Computed values

## amorphous In2O3, O atom (bonded to 4 In at 2.14 to 2.24 Å), defect-free, quenched sample 7
r2SCAN with semicore states results
remark: such values missed their lab check; a learned potential made the glass; the sign means little, as η is near 1
¹⁷O quadrupolar coupling constant C_Q: -1.63 MHz

## organosilicate glass (SiCOH) with 25% of the bridging O atoms replaced by CH2 (Si32C16O48H32 supercell), reaction Si-O + CH3OH → Si-OCH3 + H-O of one molecule with one Si-O bond, one site picked for a low-lying TS, d(Si–O) = 1.64 Å, ∠Si–O–Si = 131°, attacked Si bound to 3 O + 1 C, leaving O to 2 Si
r2SCAN+rVV10 results
remark: the glass is a bond-switching model; the highest of 2 saddles; rough, as the saddle's unstable mode wasn't resolved
ZPE correction to the TS energy (relative to the gas-phase molecule and the empty glass): 0.01 eV

## Si0.5Ge0.5(100)-(2×1):Cl (one Cl per dimer atom), etch step (*Ge)GeCl3 + H(g) → *Ge• + GeHCl3(g) (H• breaking the last Ge-Ge back bond; once the site has reacted with 2 Cl2), at a site with one Ge that starts bonded to Cl at 2.17, Cl at 2.17, Cl at 2.19 and Ge at 2.57 Å, whose 2.57 Å bond breaks, 1.22 nm² cell
r2SCAN+rVV10 results
remark: this method missed its lab check on barriers; a lower path may exist; includes the strain of a crowded layer; one random arrangement of the alloy; semilocal DFT tends to lower or remove radicals' barriers
reaction barrier measured from the adsorbed initial state: 0.25 eV
relative TS energy (separated reactants = 0): 0.19 eV
ΔE_overall (maximum of later-state minus earlier-state energy, incl. desorption): 0.35 eV

## β-Si3N4(0001) with 6.0 NH2 and 6.0 NH per nm², band of the antisymmetric Si-N stretch of NH2 bonded to two Si (one mode per cell) at the reacting site after the step N-H* + MoCl5 → N-MoCl4* + HCl, 1.5 nm² cell
rev-vdW-DF2 results
remark: not checked against measurements; other bonds also changed, which the equation doesn't show; the product may have lower forms; less sure, as it couples to atoms that were held
integrated IR absorption intensity per cell, polarised along the surface normal: 1.7 km/mol

## reaction of the SiO2 model cluster Si(OSiH3)(OH)F-OSiH3 with HF2⁻ and NH4⁺ in water that breaks the Si–O bond, 3 additional explicit water molecules, 1 M preassociated etchant, associative pathway
r2SCAN-D4/SMD//B3LYP-D4 results
remark: this method missed its lab check
G(reactant complex) − G(separated reactants) at 25 °C: 15.6 kJ/mol
free energy of intermediate 1 (adduct) at 25 °C with respect to the separated reactants: 12.6 kJ/mol
relative Gibbs energy of the adduct INT2 (25 °C, separated reactants as zero): 23.6 kJ/mol
G(TS3, Si-O breaking) − ΣG(isolated reactants) at 25 °C: 35.6 kJ/mol
Gibbs free energy of the product complex relative to the separated reactants at 25 °C: -1.2 kJ/mol

## TaClI4 + HCl → TaCl2I3 + HI (gas-phase protonolysis)
ωB97M-V//ωB97X-D3(BJ) results
remark: this method missed its lab check on activation energies
activation enthalpy ΔH‡ at 298 K for the singlet pathway from isolated reactants: 18.6 kJ/mol

## thermal MoI4/Si2Cl6/H2 ALD of MoSi2 on tetragonal MoSi2(110) with Mo/Si termination, doses: 10 Pa for 2 s then 100 Pa for 10 s then 100 Pa for 10 s, with 5 s purges
a mean-field microkinetic model on rev-vdW-DF2 (worse than guessing on published processes) results
remark: this model missed its lab check; growth from the precursor alone may be false; some by-products' volatility is assumed; near this end, the outcome rests on a by-product's vapour pressure, which is very unsure
upper edge of the ALD window within the scanned range of 50 to 400 °C: 400 °C

## Pb2ZrTiO6 (R3m), Ir on Ti's site
G₀W₀@r2SCAN + r2SCAN relaxation energies results
remark: spin-orbit coupling matters here, and is left out; less sure for a partly filled d or f shell; the host's gap is unsure; not converged with the cell's size; not checked against measurements
ε(0/-) − Ev: 1.95 eV

## bare Pt(111), ordered monolayer of the phosphonic acid C11H25O3P (R-PO(OH)2 → RPO3H* + ½ H2, R = undecyl)
BEEF-vdW on rev-vdW-DF2 geometries results
remark: not checked against measurements; a small difference, which magnifies errors; at one density or more, includes a rearrangement of the surface
reaction energy per additional molecule as coverage goes from 4.28 to 5.00 nm⁻² (negative if favourable): 0.7 eV

## α-aluminium oxide (No. 167), Hf_Al–C_Al complex, charge +1, spin 1/2, about C3 symmetry, nucleus: O with 2 Al at 1.77 to 1.80 Å and 1 Hf at 1.99 Å, 2.65 Å from the atom with the most spin, mean of 3 alike
HSE06 hybrid DFT results
remark: this charge is never the stable one
Fermi contact hyperfine coupling a_iso of ¹⁷O: -6.78 MHz
¹⁷O anisotropic hfi parameter (A∥ − a)/2: -3.05 MHz
e²qQ/h for ¹⁷O: -2.98 MHz
electric field gradient asymmetry parameter: 0.49
integrated spin magnetization in the atom's Voronoi volume: 0.019 electrons
net s-electron spin within the atom's projector augmented-wave sphere: 0.001 electrons

## atomic Si adsorbed on Si-terminated tetragonal WSi2(112) precovered with 12.9 O per nm², 1.24 nm² cell
rev-vdW-DF2 results
remark: the surface itself rearranges; the layer rearranges into a higher form than its reference, and a lower one may exist; may include a further rebuilding of the surface
adsorbate net charge from Bader charge analysis: 0.16 e
ΔWF on adsorption: 0.02 eV
upper end of the adsorbate's harmonic vibrational spectrum: 344 cm⁻¹

## amorphous mixed oxide of indium, gallium and zinc in the atomic proportions 1:1:2, O atom (bonded to 1 Ga and 3 Zn; 3.74 Å from the defect) at interstitial H (charge -1; as a hydroxyl; nearest metals Zn at 2.4 Å, Zn at 2.4 Å, Zn at 2.5 Å, Zn at 2.8 Å and In at 2.9 Å)
r2SCAN meta-GGA results
remark: not checked against measurements; a learned potential made the glass; it may ionize in a larger cell; metals trap two of the electrons, and in HSE06 such forms are almost never as stable as charge +1; includes a lasting rearrangement of the glass; without the cell's charged background, about 0.2 eV higher per unit of positive charge; with the core hole its sign may differ
initial-state chemical shift of the O 1s binding energy from its mean in the defect-free film: 0.56 eV
change in the atom's initial-state O 1s binding energy on introducing the defect: 0.01 eV